First-principles data

Compound	Case	Functional	Remark	ΔE_TS relative to the clean surface (gas-phase reference for both) [eV]
Mo(CH2CHCH2)4* → Mo(CH2CHCH2)3(CH2CHCH)* + H* on Mo(110) precovered with 11.4 H/nm²	in-plane cell area 1.75 nm²	r²SCAN+rVV10//rev-vdW-DF2	the same calculation in rev-vdW-DF2 missed its lab check on clean surfaces' barriers; it binds differently on the clean surface	0.62
SiH3Cl* → SiH3* + Cl* step on a CoSi(100) slab with Co/Si termination and 1.3 iPr-amd per nm² already adsorbed	1.56 nm² cell, iPr-amd: N,N'-diisopropylacetamidinate	rev-vdW-DF2	this method missed its lab check on clean surfaces' barriers; the barrier may be too high, as the path starts above the reactants' lowest state; the clean surface's value is doubtful; the clean surface's cell may differ in width	0.09
dissociation of adsorbed H2 into 2 adsorbed H on Ru(0001) precovered with 1.9 N,N'-dimethylacetamidinate per nm²	1.59 nm² cell, Me-amd: N,N'-dimethylacetamidinate	r²SCAN+rVV10//rev-vdW-DF2	the same calculation in rev-vdW-DF2 missed its lab check on clean surfaces' barriers; the clean surface's cell may differ in width	0.20
Co(CH2CHCH2)(CO)3* dissociation to Co(CH2CHCH2)(CO)2* and CO* on Si-precovered, Si-terminated CoSi2(111) (16.1 added atoms/nm²)	in-plane cell area 1.49 nm²	RPBE//rev-vdW-DF2	the barrier may be too high, as the path starts above the reactants' lowest state; only an estimate, as no saddle converged; it binds differently on the clean surface	0.02
reaction Rh(Me-amd)(CO)2* → Rh(CO)2* + Me-amd* on Rh(111) precovered with 5.7 NH per nm²	1.57 nm² cell, Me-amd: N,N'-dimethylacetamidinate	optB88-vdW//rev-vdW-DF2	the same calculation in rev-vdW-DF2 missed its lab check on clean surfaces' barriers; the barrier may be too high, as the path starts above the reactants' lowest state; it binds differently on the clean surface	1.31
CH3CH2OH* dissociation to CH3CH2O* + H* on CH2CHCH2/Ir(111) with 2.9 CH2CHCH2 species/nm²	in-plane cell area 1.03 nm²	r²SCAN+rVV10//rev-vdW-DF2	the same calculation in rev-vdW-DF2 missed its lab check on clean surfaces' barriers; it binds differently on the clean surface	0.18
SiHCl3* dissociation into SiCl3* and H* on the Si-terminated (112) surface of tetragonal WSi2 with 8.0 preadsorbed Cl atoms per nm²	in-plane cell area 1.24 nm²	rev-vdW-DF2	this method missed its lab check on clean surfaces' barriers; the surface itself rearranges; counts from the reactant's rearranged layer; the top may be too high, as its layer is in a higher form than the reactant's; may include a further rebuilding of the surface; it binds differently on the clean surface	2.49
reaction Al(CH3)3* → Al(CH3)2* + CH3* on Al-terminated RuAl(100) precovered with 2.5 (EtCp) per nm²	in-plane cell area 1.61 nm²	optB88-vdW//rev-vdW-DF2	the same calculation in rev-vdW-DF2 missed its lab check on clean surfaces' barriers; the barrier may be far too high, as the path may not begin at the reactant's lowest pose; the saddle has no imaginary mode on a rigid slab; the layer rearranges into a higher form than its reference, and a lower one may exist; the search may have missed a lower arrangement of the layer; it binds differently on the clean surface; the clean surface's cell may differ in width	0.64
splitting of surface-bound AlH(CH3)2 into surface-bound Al(CH3)2 and H on the Al/Rh-terminated (110) face of RhAl already carrying 7.9 CH3 adsorbates per square nanometer	in-plane cell area 1.01 nm²	r²SCAN+rVV10//rev-vdW-DF2	the same calculation in rev-vdW-DF2 missed its lab check on clean surfaces' barriers; the surface itself rearranges; the layer rearranges into a higher form than its reference, and a lower one may exist; it binds differently on the clean surface; the clean surface's value is doubtful	2.09